When AuAgO8Br2 (space group R3m, #160) (under an applied pressure of 3 GPa) is calculated with DFT-LDA, the electron effective mass m* is 0.33 m_0.

When hexagonal-diamond germanium (lonsdaleite-type starting structure) is calculated with DFT (PBE), the C44 is 35.18 GPa, the relative energy E_rel (reference: P63/mmc structure) is 6.17 meV atom⁻¹, the Poisson's ratio (Voigt–Reuss–Hill average) is 0.210, the Vickers hardness HV from an empirical formula is 6.547 GPa, the speed of sound (longitudinal, polycrystalline) is 4.844 km s⁻¹ and the transverse acoustic velocity vT in polycrystalline form is 2.935 km s⁻¹. When Ge (Fd-3m) is measured, the longitudinal speed of sound is 5.5 km/s (single crystal). When Ge (cubic, Fd-3m) is measured, the Poisson's ratio is 0.278 and the transverse speed of sound is 3.207 km/s (0 K). When Ge (diamond, Fd-3m) is measured, the Knoop hardness is 800 kgf/mm² (298 K).